Computed values

Within B2GP-PLYP-D3(BJ)//ωB97X-D3(BJ), gaseous ScF3 (name: scandium trifluoride) (remark: this method's mean absolute error is over its lab check's limit) is found to have an adiabatic ionization energy (AIE) of 13.22 eV.
gaseous TaCl5(CO) (name: carbonylpentachlorotantalum) was studied in ωB97M-V//ωB97X-D3(BJ) (remark: not checked against measurements), where its adiabatic ionization energy (AIE) equals 10.08 eV, its electron affinity (vertical) equals 2.41 eV, its adiabatic electron affinity equals 2.90 eV and its VDE (anion) equals 3.43 eV.